First-principles data

At the r2SCAN+rVV10//rev-vdW-DF2 level, the reaction Ru(dmbd)* + O* → Ru(CH3C(CH)C(CH2)CH3)* + OH* on Ru(0001) (dmbd: 2,3-dimethylbutadiene) (remark: this method puts whole depositions too far uphill) shows a reaction energy at infinite separation of the adsorbed species of 0.49 eV.